Calculations on ordered TaVGe0.5Si0.5 [P4mm, #99] with HSEsol yield a density of states within about 0.2 eV of the Fermi energy of 0.373 states/eV per atom.
With HSE12s, we obtain for Hf2NbSe2Te4 [P3m1, #156] (+0.5% uniaxial strain parallel to [11-20]) a density of states within about 0.2 eV of the Fermi energy of 0.322 states/eV per atom.
Calculations on ZrSiC2 [Pmn21, #31] with BEEF-vdW yield a density of states within about 0.2 eV of the Fermi energy of 0.198 states/eV per atom.
Calculations on La2AuSb [P4/mmm, #123] with DFT-PBEsol yield a density of states within about 0.2 eV of the Fermi energy of 1.004 states/eV per atom, a mean carrier speed at the Fermi energy of 2.906 10⁵ m/s, a Hill shear modulus of 22.48 GPa, a Young's modulus E in the Hill approximation of 60.78 GPa, an elastic constant C11 of 93.03 GPa and an elastic constant C12 of 53.86 GPa.
Calculations on Co3In2Ge [Cmmm, #65] with r2SCAN+rVV10 yield a density of states within about 0.2 eV of the Fermi energy of 0.658 states/eV per atom.
Calculations on YbNi4Cd [F-43m, #216] (-3% (111) biaxial strain, out-of-plane dimension fixed) with DFT-r2SCAN yield a density of states within about 0.2 eV of the Fermi energy of 2.439 states/eV per atom, a strain energy per atom of 28.63 meV per atom and an avg. in-plane stress (+ = tension) of -12.04 GPa.
With rMS-RPBEl, we obtain for Ir4Cu3 [R3, #146] a density of states within about 0.2 eV of the Fermi energy of 0.978 states/eV per atom.
Calculations on RuTiAl [I4mm, #107] (shear strain of +4.5% between the [110] and [001] directions) with HSE12 yield a density of states within about 0.2 eV of the Fermi energy of 0.132 states/eV per atom, a spin polarization around the Fermi energy of 99.54 % and a highest spin moment of any atom of 0.701 μB.